DFT results

HSE06-D3(BJ)//r²SCAN+rVV10 predicts that the reaction NH3(g) → NH2* + H* (dissociative adsorption) at two neighbouring rebonded atoms at a step's foot (bare Si and bare Si) on clean Si(001)-2x1, rebonded SB-stepped (4.73 nm² cell) (remark: r2SCAN+rVV10 missed its lab check on barriers; its electronic state is in doubt; other bonds change too; the steps were kept buckled, though a level form with spins is lower in some methods) has a ΔE‡ (from the adsorbed state) of 0.78 eV, an apparent activation energy (TS relative to the separated reactants) of -0.95 eV and a barrier for the reverse reaction of 1.53 eV.
RPBE//r²SCAN+rVV10 gives the reaction Al (second layer) + Si (top layer) → Al (top layer) + Si (second layer) (direct exchange between the top two layers; the two bonded atoms swap places directly, with no adatom or vacancy to help) on clean silicon (001) 2×1 surface under an equibiaxial in-plane strain of −1.5% (2.29 nm² cell) (remark: not checked against measurements; the reference surface relaxed to a lower form) a forward reaction barrier, E$_a$,fwd of 1.07 eV and a barrier for the reverse reaction of 1.45 eV.
ωB97M-V//r²SCAN+rVV10 gives the reaction N-H* + Ru(EtCp)(dmpd) → N-Ru(dmpd)* + EtCpH (Ru(EtCp)(dmpd) = (2,4-dimethylpentadienyl)(ethylcyclopentadienyl)ruthenium) on AlN(0001) with three NH$_2$ and one NH$_3$ per four surface Al atoms (1.00 nm² cell) (remark: r2SCAN+rVV10 missed its lab check on barriers; crowded by its periodic images; the polar slab has an unscreened field) a barrier height measured from the adsorbed state of 3.64 eV and an apparent barrier (transition state vs. separated reactants) of 2.71 eV.
RPBE//r²SCAN+rVV10 gives the etch step (*N)3Si(NH2) + HF(g) → (*N)2SiF(NH2) + *NH (HF breaking the Si-N back bond) on NH$_2$/NH-terminated a-Si$_3$N$_4$ (4.3 NH$_2$ nm⁻², 4.3 NH nm⁻²) (at the Si that starts bonded to N at 1.73, N at 1.73, N at 1.79 and N at 1.79 Å, whose 1.79 Å bond breaks, 1.16 nm² cell) (remark: r2SCAN+rVV10 missed its lab check on barriers; its edge-sharing tetrahedra may be unusually reactive; one patch of a glass that a learned potential made; one site of one small amorphous model; the surface is metastable, as it has a lower form) a barrier height ΔE‡ above the adsorbed pre-reaction complex of 0.89 eV, an E(TS) − E(separated reactants) of 0.41 eV and a reverse activation barrier of 1.77 eV.
rev-vdW-DF2//r²SCAN+rVV10 gives the reaction O-H* + ZrCl4 → O-ZrCl3* + HCl on amorphous SiO$_2$ with 4.1 OH per 100 Å² of surface (1.45 nm² cell) (remark: r2SCAN+rVV10 missed its lab check on barriers; one patch of a glass that a learned potential made; the slab has a lower form) a barrier height measured from the adsorbed state of 0.58 eV and an apparent barrier (transition state vs. separated reactants) of -0.46 eV.
r²SCAN+rVV10 gives the reaction Ga(CH3)3(g) → Ga(CH3)2* + CH3* (dissociative adsorption; Ga(CH3)2 goes to the As atom and CH3 to the Ga atom) at two bonded surface atoms (bare Ga and bare As) on adsorbate-free Al$_{0.5}$Ga$_{0.5}$As(110) (1.36 nm² cell) (remark: this method missed its lab check on barriers; a lower path may exist; no saddle was found; one random arrangement of the alloy) a reaction barrier referenced to the starting point of the path of 0.00 eV.
r²SCAN+rVV10 gives the reaction Ge2H6(g) → GeH3* + GeH3* (dissociative adsorption; the two halves go to facing atoms of two dimer rows) at whichever two nearby dimer atoms give the lowest path (bare Ge and bare Ge) on clean germanium (001) 2×1 surface under an equibiaxial in-plane strain of −1.5% (2.48 nm² cell) (remark: this method missed its lab check on barriers; a lower path may exist) a ΔE‡ (from the adsorbed state) of 0.55 eV, an apparent activation energy (TS relative to the separated reactants) of -0.02 eV, a barrier for the reverse reaction of 1.50 eV and an overall reaction barrier, maximum energy rise from any state to a subsequent state of 0.55 eV.
rev-vdW-DF2//r²SCAN+rVV10 gives the reaction C2F3O2* + H* → CF3COOH at a full inhibitor layer of CF3COOH (bound by CF3COOH + OH* → C2O2F3* + H2O; 4.2 per nm²) on amorphous HfO$_2$ with 6.7 OH per 100 Å² of surface (1.19 nm² cell) (remark: r2SCAN+rVV10 missed its lab check on layers' densities and losses; one patch of a glass that a learned potential made) an activation energy (E$_{act}$) of 1.47 eV and a reaction energy after desorption of the gaseous product of 1.40 eV.